Computed values

Q: What does r²SCAN give for a (11-20)-oriented surface of CsCdTlCl6 (space group P312) (t_film = 13.6 Å)?
A: The surface energy is 0.15 J/m2.

Q: What does SCAN+rVV10 give for a (110)-oriented surface of Sc4CoSb (space group C2/c) (t_film = 12.8 Å) (remark: doubtful: it includes the strain energy of another functional's geometry)?
A: The surface energy is 1.07 J/m2.

Q: What does GGA-PBEsol give for a (11-20)-oriented surface of WMo2Ru3 (space group P-6m2) (t_film = 8.2 Å)?
A: The surface energy is 3.00 J/m2.

Task: estimate the GGA-PBEsol result for the (0001) surface of La2Pd6P (space group R-3m) (17.0 Å film).
Answer: surface energy 1.13 J/m2

Q: What does r²SCAN+rVV10 give for a (11-20)-oriented surface of Ti4C3O (space group R-3m) (t_film = 7.6 Å) (remark: doubtful: it includes the strain energy of another functional's geometry)?
A: The surface energy is 3.49 J/m2.

Q: What does DFT-LDA give for the (11-20) surface of BaMnP2S8 (space group P-3) (8.7 Å film) (remark: doubtful: it includes the strain energy of another functional's geometry)?
A: The surface energy is 0.70 J/m2.

Q: What does GGA-PBEsol give for a (001)-oriented surface of AgSn4Sb5 (space group I4/mmm) (t_film = 15.0 Å)?
A: The surface energy is 0.31 J/m2.

Q: What does HISS give for a (10-10)-oriented surface of PdTl2F6 (space group P-3m1) (t_film = 10.2 Å) (remark: doubtful: it includes the strain energy of another functional's geometry)?
A: The surface energy is 0.11 J/m2.